Compound	Symmetry	Functional	Wavelength at the reflectance minimum [nm]	Reflectance at the dip minimum [%]
Sc4Pd2In5	#10	r²SCAN	410	46
Ca5Mg2Ni2	Cmce	r²SCAN	490	54
Sr2SnGe2	#65	r²SCAN	580	39
ZrAu5	C2/m	r²SCAN	540	44